Computed values

formula	space group	theory	remark	Curie–Weiss θ [K]
BaCoP2O7	P-1	r²SCAN+U	-	-5.3
TlCaFeBr$_5$	C2/c	r²SCAN+U+rVV10	-	-2.0
L21 Fe$_2$TaGa	-	r²SCAN	With all its spins parallel, the crystal lies 14 meV per spin above this order in r2SCAN, which is far less than in the model. So its spins don't follow the model, and none of these values can be relied on	-697
CoRhSi	P4/nmm	r²SCAN	With all its spins parallel, the crystal lies 4.2 meV per spin above this order in r2SCAN, which is far more than in the model. So its spins don't follow the model, and none of these values can be relied on	909